Computed values

HSE06 run on zinc-blende GaP (F-43m), Si on Ga's site next to a vacancy of P, charge -1, spin 1/2, about C1 symmetry, nucleus: Ga with 4 P at 2.36 to 2.37 Å, 3.99 Å from the atom with the most spin (remark: a lower, rearranged state exists; the isotropic part lacks core polarization) finished: isotropic ⁶⁹Ga hyperfine coupling a = 121 MHz, axial ⁶⁹Ga hyperfine coupling b (A∥ = a + 2b) = 6.17 MHz
r2SCAN + T-matrix and Boltzmann transport run on zinc-blende GaAs (F-43m), interstitial Mn, charge +2, 5 unpaired electrons, no free-carrier scattering (remark: this method missed its lab check on dopants that give free carriers; the defect's scattering is probably a little low; leaves out scattering by the defect's spin or reorientation) finished: lattice thermal conductivity at 300 K (1e17 defects/cm³) = 42.5 W/(m K), lattice thermal conductivity at 300 K (1e18 defects/cm³) = 42.3 W/(m K), lattice thermal conductivity at 300 K (1e19 defects/cm³) = 40.4 W/(m K), lattice thermal conductivity at 300 K (1e20 defects/cm³) = 30.2 W/(m K), lattice thermal conductivity at 300 K (1e21 defects/cm³) = 14.2 W/(m K)
HSE06//r2SCAN+rVV10 run on 14.9 O/nm² adsorbed on the initially bare 4H-SiC (11-20) surface, 1.07 nm² supercell (remark: a lower structure may exist; a rebuilt layer, which a real surface needn't reach; r2SCAN+rVV10 missed its lab check on level shifts) finished: shift of the vacuum level from the unmodified surface (against the potential deep in the slab) = 0.98 eV
r2SCAN+rVV10 run on 4-layer GaS with AbbA BccB CbbC BaaB stacking, atomic planes listed from the bottom, A/B/C for anions and a/b/c for cations (remark: not checked against measurements) finished: interlayer binding energy (per interface) = 15.58 meV/Å², electrostatic potential step (vacuum above minus below) = -20.3 mV, out-of-plane 2D polarization (positive upward) = -0.180 pC/m
HSE06+D3(BJ) run on interstitial O near the interface of amorphous HfO2 on monolayer MoS2, 0.1 Å into the monolayer MoS2 from interface 1, bonded to 1 S at charge 0, bonded to 1 H + 1 Hf at charge -2 (remark: one site in one model; the defect moves or rebonds away from this site; this method missed its lab check; includes rebonding) finished: mass-weighted displacement ΔQ between the charge states (0/-2) = 9.3 amu^½ Å
r2SCAN+rVV10//rev-vdW-DF2 run on reaction Co(EtCp)2(g) + 28/3 O3(g) → Co(s) + 14 CO2(g) + 9 H2(g) (remark: this method missed its lab check, putting depositions too far uphill) finished: electronic reaction energy = -70.16 eV, reaction free energy with each gas at 1 bar (200 °C) = -78.86 eV, reaction free energy with each gas at 1 bar (300 °C) = -80.42 eV, reaction free energy with each gas at 1 bar (400 °C) = -81.99 eV
LC-ωPBE-D3(BJ)/SMD//B3LYP-D4 run on the aqueous cleavage of the Si-Si bond of Si(OH)3-SiF3 (a cluster model of silicon) by F⁻, 3 further explicit waters, etchant at 1 mol/L, associative path (remark: this method missed its lab check) finished: Gibbs energy barrier at 25 °C (largest rise from the reactants or any minimum reached first) = 32.9 kJ/mol, log10 of the Eyring rate per bond in s⁻¹ (25 °C, 1 mol/L of etchant) = 7.0
RPBE//rev-vdW-DF2 run on the reaction Cu(P(CH3)3)(Cp)* + O* → Cu(P(CH3)3)* + cyclo[CH(O)CHCHCHCH]* on Cu(111) (remark: only an estimate, as no saddle converged) finished: activation barrier from the separately adsorbed reactants = 0.26 eV
PBEsol on HSE06 geometries run on ordered Hf0.5Zr0.5O2 (Pc), nearest-neighbor Y_Zr–V_O pair, polar orthorhombic phase, Hf and Zr in alternate (001) planes, charge +2, spin 1/2, on the O site with 1 Hf and 2 Zr at a mean 2.11 Å, about C1 symmetry, nucleus: O with 2 Hf at 2.03 to 2.19 Å and 1 Zr at 2.15 Å, 4.97 Å from the atom with the most spin finished: isotropic ¹⁷O hyperfine coupling a = -3.21 MHz, axial ¹⁷O hyperfine coupling b (A∥ = a + 2b) = -7.18 MHz, quadrupole coupling eQVzz/h of ¹⁷O = 1.36 MHz, net spin on the atom (in its Voronoi cell) = 0.045 electrons
r2SCAN run on diffusion of the pair of substitutional Al and a vacancy on Si sites along the Σ5 (310)[001] symmetric tilt grain boundary in fluorite NiSi2 (remark: not checked against measurements) finished: segregation energy from the same defect in bulk NiSi2 (negative if bound) = 0.46 eV
r2SCAN on HSE06 geometries run on HfO2 (Pca21), Sr on Hf's site next to Y on Hf's site, charge 0, spin 1/2, about C1 symmetry, nucleus: Hf with 7 O at 2.06 to 2.27 Å, 2.1 Å from the atom with the most spin (remark: a lower, rearranged state exists; the electron may be partly the host's own; the isotropic part lacks core polarization) finished: isotropic ¹⁷⁷Hf hyperfine coupling a = -19.1 MHz, axial ¹⁷⁷Hf hyperfine coupling b (A∥ = a + 2b) = -0.64 MHz
r2SCAN+rVV10 on rescaled r2SCAN geometries run on RuAl (Pm-3m), V_Al–Br complex, Br neighbouring 8 Ru and 6 Al, vacancy creation included, Br from HBr precursor giving off H2, Al removed to its elemental phase (remark: not checked against measurements) finished: solution energy (without zero-point energy) = 4.61 eV, solution energy (with zero-point energy from r2SCAN) = 4.61 eV
r2SCAN run on w-AlN, N_i defect, charge +3, Cs symmetry, local vibrational mode: the only one, mainly a stretch of N-N finished: share of the mode's kinetic energy (on an N 1.13 Å from the defect's N) = 0.52, share of the mode's kinetic energy (on the defect's N) = 0.48, angle of the motion from the c axis (for the defect's N) = 59 degrees
harmonic transition-state theory on optB88-vdW//rev-vdW-DF2 run on ALD surface step H2O* + Br* → HBr* + OH* on Mo(321) with 6.3 nm⁻² of preadsorbed Br, supercell area of 1.11 nm² (remark: the same calculation in rev-vdW-DF2 missed its lab check on clean surfaces' barriers; the saddle has no imaginary mode on a rigid slab; the saddle is mainly another motion than the bond's breaking) finished: log10 of the forward rate constant in s⁻¹ (200 °C, per site at unit coverages) = 5.0, log10 of the forward rate constant in s⁻¹ (300 °C, per site at unit coverages) = 6.3, log10 of the forward rate constant in s⁻¹ (400 °C, per site at unit coverages) = 7.2, log10 of the backward rate constant in s⁻¹ (300 °C, per site at unit coverages) = 9.3
r2SCAN run on Hf (P63/mmc), Cr on Hf's site (remark: not checked against measurements) finished: solution energy (against bulk Cr) = 0.82 eV
DD-r2SCAN run on bixbyite Y2O3, Zn_Y defect, Y site in a shell of 6 O, mean radius 2.28 Å, charge states 0 and -1 with net moments of 1 μB and 0 μB respectively (remark: the same atoms are lower as another defect; such values missed their lab check) finished: vertical emission energy if radiative (electron capture at charge 0) = 3.63 eV, vertical photoionization energy (electron release from charge -1) = 6.18 eV
transition-state theory on r2SCAN+rVV10 run on amorphous GeO2, reaction Ge-O + NH3 → Ge-NH2 + H-O of one molecule with one Ge-O bond, at one 1.77 Å bond picked as typical, with the attacked Ge bonded to 4 O, and the leaving O to 2 Ge at an angle of 113° to the bond (remark: not checked against measurements; a learned potential made the glass; other bonds change too; may be several orders of magnitude too high; the attacked bond doesn't fully break; no tunnelling or back reaction) finished: log10 of the rate per bond in s⁻¹ (in equilibrium with the gas at 1 bar, 25 °C) = -22.0
r2SCAN-D4/SMD//B3LYP-D4 run on aqueous Si-O scission with H2F3⁻ as the etching species (Si(OSiH3)(OH)F-OSiH3 cluster for SiO2), microsolvated by 3 extra waters, 1 mol/L etchant, associative route (remark: this method missed its lab check; in ωB97M-V/SMD it lies below a neighboring minimum, so is no barrier from that side) finished: Gibbs energy of the second transition state relative to the separated reactants (H transfer, 25 °C) = 20.3 kJ/mol
r2SCAN run on polar orthorhombic (Pca21) HfO2 with Y on 6.25% of the cation sites and compensating vacancies on 1.56% of the O sites, Hf30Y2O63 SQS (one configuration), (111) film strained biaxially by +3%, collective polarization reversal, o-t-o path (remark: not checked against measurements; the tetragonal structure is no minimum here, so the path may pass by others) finished: switching barrier = 29.8 meV per formula unit, energy of the reversed state relative to the start, with the dopants left in place = 13.4 meV per formula unit, spontaneous polarization (half the charge switched along c) = 35.1 μC/cm²
HISS run on low-density amorphous InGaZnO4 (mass density 5.24 g/cm³) containing an O_i defect, site average (remark: a learned potential made the glass; not checked against measurements; it may sooner change its charge at some sites; a lower hop is often missed; the sites that gave a value needn't be typical) finished: lowest single-hop barrier (charge -2, the spare oxide ion moves on) = 0.98 eV
harmonic transition-state theory on r2SCAN+rVV10//rev-vdW-DF2 run on *CH3CH2OH → *CH3CH2O + *H on CH2CHCH2*-precovered Rh(111), 3.0 CH2CHCH2* nm⁻², supercell area of 1.01 nm² (remark: the same calculation in rev-vdW-DF2 missed its lab check on clean surfaces' barriers; any barrier to entering the layer is left out; the slab's lower magnetic state isn't used) finished: log10 of the reaction probability per collision from the gas (300 °C, if the layer doesn't block it) = -1.4
ωB97M-V//r2SCAN+rVV10 with a CCSD(T) cluster correction run on β-Si3N4 (0001) surface with NH2 and NH densities of 6.0 and 6.0 nm⁻², respectively, reaction N-Zr(NEtMe)3* + NH3 → N-Zr(NH2)(NEtMe)2* + HNEtMe (co-reactant's ligand exchange; following N-H* + Zr(NEtMe)4 → N-Zr(NEtMe)3* + HNEtMe; the grafted Zr is bonded to one NH and one NH2 of the surface), 1.50 nm² supercell (remark: r2SCAN+rVV10 missed its lab check on barriers) finished: activation barrier (from the adsorbed state) = 1.05 eV, transition-state energy (relative to the separated reactants) = 0.44 eV, reverse barrier (from the adsorbed products) = 0.38 eV
RPBE//rev-vdW-DF2 run on reaction NiH(tmeda)Cl* → Ni(tmeda)Cl* + H* on Al-terminated Ni2Al3(10-11), tmeda: tetramethylethylenediamine (remark: this method puts whole depositions too far uphill) finished: reaction energy (each species adsorbed separately) = -0.12 eV
r2SCAN on r2SCAN+rVV10 geometries run on a free-standing (011) film of 8 cation layers cut from polar orthorhombic (Pca21) ZrO2, polar axis c, with 1 × (OH⁻ added on the positive face and H⁺ added on the negative face) per 38 Å² cell (remark: not checked against measurements; the bare film is only metastable) finished: energy change from the bare film (per pair of charges put on the faces, taking up H2O, negative if favorable) = -2.661 eV
r2SCAN run on O vacancy with extra NH, near the a-HfO2/a-SiO2 interface, 1.2 Å deep in a-HfO2, measured from interface 1 (remark: one site in one model; a nearby site is lower; a lower state of another sort isn't counted; a lower structure may be missing; the passivant doesn't stay bonded at the defect; includes a wider rearrangement of the stack; not checked against measurements) finished: binding energy (positive if bound) relative to a free NH radical (charge +2 before and after) = 2.96 eV
LDA run on polar orthorhombic (Pca21) Hf0.5Zr0.5O2 with Mg on 6.25% of the cation sites and compensating vacancies on 3.12% of the O sites, (111) thin film, in-plane biaxial strain +2%, one Hf15Zr15Mg2O62 quasirandom supercell, homogeneous ferroelectric switching along the polar/spacer layer-exchange path (remark: the same calculation in r2SCAN+rVV10 missed its lab check; real films switch at far lower fields) finished: intrinsic coercive field from the path's steepest slope (forward) = 6.0 MV/cm, intrinsic coercive field from the path's steepest slope (backward) = 2.9 MV/cm
r2SCAN+rVV10 run on shorted metal/Al0.67Sc0.33N/metal structure ((0001)-oriented wurtzite film, Ru(0001) electrodes), 8 cation planes thick, ordered alloy with zigzag chains of the rarer cation, hcp Ru strained to fit the film, abrupt single-domain model, with 1/3 N added for each outermost cation at its top interface, polarized toward the top interface, planes counted from the interface that the polarization points away from (remark: not checked against measurements) finished: mean cation Bader charge in cation plane 1 = 2.20 e, mean cation Bader charge in cation plane 2 = 2.23 e, mean cation Bader charge in cation plane 3 = 2.23 e, mean cation Bader charge in cation plane 4 = 2.23 e, mean cation Bader charge in cation plane 5 = 2.23 e, mean cation Bader charge in cation plane 6 = 2.23 e
HSE06 run on O vacancy occupied by a single H atom in amorphous In-Sn-Zn-O (In:Sn:Zn = 1:1:1), mean over sites, Fermi level at the conduction band minimum, against ½O2 and ½H2 (remark: a learned potential made the glass; not checked against measurements; some of its traps are shallow in r2SCAN, and may ionise in a larger cell; at some sites another trap is over 1 eV lower) finished: formation energy (charge -1) = 4.71 eV
harmonic transition-state theory on RPBE//rev-vdW-DF2 run on SiCl4(ad) → SiCl3(ad) + Cl(ad) on RuSi(110) (CsCl prototype, Ru/Si-terminated) with TMM precoverage 2.1 nm⁻², 0.97 nm² cell, tmm: trimethylenemethane (remark: may be too fast, as any rise to the separated fragments isn't counted; DFT didn't follow the whole path) finished: log10 of the reaction probability per collision from the gas (300 °C, if the layer doesn't block it) = -16.4
r2SCAN+rVV10 run on hydroxylated α-cristobalite SiO2(101) (single silanols, 4.9 OH/nm²), reaction O-H* + SnEt4 → O-SnEt3* + C2H6 (first ligand exchange), cell area 1.63 nm² finished: highest occupied level of the slab (after the step, with any gaseous product gone, relative to vacuum) = -6.25 eV, lowest unoccupied level of the slab (after the step, with any gaseous product gone, relative to vacuum) = -1.03 eV, change in the cell's outward dipole (after the step, with any gaseous product gone, from the surface before the step) = 0.62 e Å
PBEsol ΔSCF on r2SCAN+rVV10 geometries run on hydroxylated bixbyite In2O3(111) surface with 3.4 bridging OH groups per nm², C atom (in C9H21O3Ti; bonded to H, O and 2 C; one of 3 alike) of the adsorbed product of the step O-H* + Ti(OiPr)4 → O-Ti(OiPr)3* + iPrOH, at a coverage of 0.56/nm² (remark: its lab check passed, but had no case like this; the product may have lower forms) finished: core-level C 1s binding energy (from the vacuum level of the adsorbate-free surface, calibrated to one measured line) = 290.78 eV
r2SCAN+rVV10//rev-vdW-DF2 run on CH3O on Hf/N-terminated HfN(100) (remark: the same calculation in rev-vdW-DF2 missed its lab check) finished: formation energy (against CH4(g), H2O(g) and H2(g)) = -0.89 eV